Computed values

* ScIn2Al3N6 (No. 8), Cd_{Al} (site 2 of 3), 1 out of 9: DFT (r2SCAN) ΔE_sub 5.70 eV
* Sr2CaWN4 (No. 31), Ta_{W}, 1 out of 4: r²SCAN+D3(BJ) ΔE_sub 0.66 eV